Computed values

a-InGaZnO4 obtained at a quenching rate of 270 K ps⁻¹, 24 In atoms, defect-free, quenched sample 5 | r²SCAN (remark: such values missed their lab check, which had only other elements; a learned potential made the glass) | mean size of the quadrupole coupling C_Q of ¹¹⁵In (over all) 214 MHz | mean size of the quadrupole coupling C_Q of ¹¹⁵In (over the 14 bonded to 5 O) 234 MHz | mean size of the quadrupole coupling C_Q of ¹¹⁵In (over the 9 bonded to 6 O) 176 MHz